* rutile TiO₂, Cu_Ti, charge -3, atom: O with 2 Ti at 1.87 Å and 1 Cu at 2.01 Å, 2.0 Å from the defect: HSE06 ΔSCF on r²SCAN geometries (remark: such values missed their lab check) O 1s core-level binding energy shift from the defect-free crystal 0.00 eV
* Al₂O₃-on-GaN heterostructure with (0001) substrate orientation, O atom (bonded to 3 Al at 1.81 to 1.97 Å; 1.6 Å from the defect's centre; 3.4 Å into the amorphous Al2O3 from the interface at the N face (000-1) of GaN) at interstitial H (charge +1; 2.1 Å into the amorphous Al2O3 from the interface at the N face (000-1) of GaN) in a stack: HSE06 ΔSCF (remark: atoms' shifts narrowly missed their lab check; one small model of the interface; the glass has partly ordered; includes a wider rearrangement of the stack) E_B − ⟨E_B⟩ for O 1s (average taken inside the amorphous Al₂O₃ without the defect) 0.76 eV